| crystal | space group | functional | result |
|---|---|---|---|
| Zr5Al2Si3 | R-3m | DFT (r2SCAN) | density of states within about 0.2 eV of the Fermi level 0.485 states/eV per atom |
| Ti3MoRu3Co | P4mm | PBEsol+SOC | density of states within about 0.2 eV of the Fermi level 0.624 states/eV per atom; largest spin moment on one atom 1.221 μB; largest orbital moment on one atom, in size 0.055 μB |